Computed values

PbZnS2 in #186, in the unit cell of PbZnSe2 by rVV10 (remark: without LO-TO splitting) -> highest Γ-point phonon frequency 279 cm^-1
Sn3SiGe4 in #156, (11-20) biaxial strain, ε = -1.5% by GGA-PBE (remark: without LO-TO splitting) -> highest Γ-point phonon frequency 354 cm^-1
SrPbTe2 in #166 by SevenNet-0 (machine-learned potential) -> volume 36.9 A^3/atom
Ta3SbO10 in #6 by PBE+U -> directionally averaged hole effective mass (harmonic mean) 2.394 m₀